When the (100) surface plane of GeSi₂N₄ (space group P2₁/m, no. 11) (13.5 Å thick) is calculated with PBEsol+D3, the electron affinity (EA) is 5.60 eV.